Simulation summary

Crystal & Space group & Functional & Result \\
\hline
V2Zn & #69 & r2SCAN & reflectivity for light of wavelength 450 nm 52 %; reflectivity for light of wavelength 550 nm 52 %; reflectivity for light of wavelength 633 nm 53 %; reflectivity for light of wavelength 650 nm 53 % \\
LaZnC & C2/m & r2SCAN & partial DOS of La 5d states at E_F per eV and La atom 1.23; partial DOS of La 4f states at E_F per eV and La atom 0.12; partial DOS of Zn 3d states at E_F per eV and Zn atom 0.012; partial DOS of C 2p states at E_F per eV and C atom 0.25 \\
C18H13NO4 & #2 & r2SCAN+rVV10 & average Bader volume of C 9.6 Å3; average Bader volume of H 5.9 Å3; average Bader volume of O 16.9 Å3; average Bader volume of N 12.0 Å3 \\
M'-type YTaO4 & - & r2SCAN & electron effective mass 1.90 m_0 \\
Cs2AuTaSe4 & #70 & r2SCAN+rVV10 & main component V_zz of the EFG tensor at Cs -5.23 ×10²¹ V/m²; EFG asymmetry parameter η at the Cs site 0.92; unsigned quadrupole coupling constant (QCC) of Cs 0.434 MHz; highest NQR transition frequency for Cs 0.085 MHz; main component V_zz of the EFG tensor at Ta -3.73 ×10²¹ V/m²; EFG asymmetry parameter η at the Ta site 0.83 \\
Li5SbO4 & #11 & r2SCAN & electron mass 5° off the c-axis 0.77 m_0; electron m* (∥ b) 1.4 m_0; m_e* at 5° from the (100) plane normal 1.7 m_0 \\
FeCo3 & P4/mmm & r2SCAN & bulk elastic modulus 204 GPa \\
Mg7Rh3 & #12 & r2SCAN & resistivity × MFP, worst axis 17.6 ×10⁻¹⁶ Ω m² \\
Au6In2Sn & C2/m & r2SCAN & mass per unit volume 14.1 g/cm^3 \\
Ba2PtO3 & #71 & r2SCAN & electron m* (∥ b) 0.14 m_0; electron effective mass along c 3.9 m_0; electron effective mass along [100] 9.7 m_0 \\
CaGaF5 & P212121 & r2SCAN shifted to the HSE06 gap & direct-transition absorption onset at α = 1 × 10⁴ cm⁻¹ 8.61 eV; theoretical onset–gap separation (E_onset − E_gap) 0.17 eV; direct-transition absorption onset at α = 10 × 10⁴ cm⁻¹ 9.36 eV; linear absorption coefficient (direct transitions, 589 nm) 0.00 per μm; photovoltaic efficiency limit of a 0.5 μm film from direct optical transitions 0.0 % \\
Li4Ni2(HPO4)3(PO4) & #1 & r2SCAN+U & magnetization M 0.00 μB per atom \\
VO(AsO4) & #9 & r2SCAN & elastic stiffness C46 -7.2 GPa \\
CuHfTiS4 & Imma & r2SCAN & shear modulus of elasticity 38.8 GPa; Young's modulus E 102 GPa; ν 0.31; mass per unit volume 5.25 g/cm^3; bulk modulus of elasticity 89.8 GPa; universal anisotropy 0.14 \\
HoAu2 & #139 & r2SCAN & resistivity × MFP, worst axis 16.6 ×10⁻¹⁶ Ω m² \\
Ti2Ru5GaB2 & P4/mbm & r2SCAN & Ti 3d electron count per atom (filled states) 2.7; occupied Ti 3d band centre relative to E_F -2.02 eV; Ru 4d electron count per atom (filled states) 7.3; occupied Ru 4d band centre relative to E_F -2.66 eV; Ga 4s electron count per atom (filled states) 1.0; occupied Ga 4s band centre relative to E_F -7.31 eV \\
CaMg5Ga2 & #71 & r2SCAN & volume-normalized absorption cross section of a small nanosphere in water (400–700 nm) 12 μm²/μm³; volume-normalized absorption cross section of a small nanosphere in water (700–1350 nm) 4.4 μm²/μm³ \\
Pd3Al2 & I4/mmm & r2SCAN & plasma energy 6.99 eV; root mean square (RMS) electron velocity on the Fermi surface 9.52 ×10⁵ m/s; figure of merit ρ_0λ 9.74 ×10⁻¹⁶ Ω m²; lowest plasma frequency ω_p 5.67 eV; ħω_p (max) 7.56 eV; ρλ along the most favorable axis 8.18 ×10⁻¹⁶ Ω m² \\
Sr3In2As4 & #58 & r2SCAN+rVV10 & ∂E_g/∂p 32.1 meV/GPa; theoretical change in band gap per unit volumetric strain -1.37 eV; theoretical logarithmic volume derivative of the minimum direct bandgap -1.37 eV; bulk modulus of elasticity 42.6 GPa \\
RbLaHgCl6 & #163 & r2SCAN+rVV10 & cell volume per atom 33.3 Å³ per atom \\
Mg5Pd2Zn & Pbam & r2SCAN & mean Bader effective charge Q_B of Mg 1.50 e; mean Bader effective charge Q_B of Pd -2.74 e; mean Bader effective charge Q_B of Zn -2.00 e \\
Ac2GeI2 & #164 & r2SCAN+rVV10 & main component V_zz of the EFG tensor at I -0.39 ×10²¹ V/m²; EFG asymmetry parameter η at the I site 0.00; unsigned quadrupole coupling constant (QCC) of I 6.56 MHz; highest NQR transition frequency for I 1.97 MHz \\
C14H8O3 & P21212 & r2SCAN+rVV10 & electron effective mass 4.00 m_0 \\
Na2BaMn(PO4)2 & #164 & HSE06 & theoretical minimum direct energy gap 5.44 eV \\